Calculated properties

Calculations on a surface Ru atom (bonded to 9 Ru, and to N of the adsorbate; 1.1 Å below the adsorbate-free surface's top heavy atom; one of 2 alike) beside intact adsorbed Hf(NMe2)4 on Ru(0001) surface with a 1/4 ML p(2×2) oxygen adlayer in hcp hollow sites (adsorbate coverage of 0.99 per nm²) with r²SCAN on r²SCAN+rVV10 geometries yield a ground-state q_Bader(Ru) of 0.17 e and a QTAIM charge of Ru in the presence of the core hole, including the hole's charge of -0.13 e.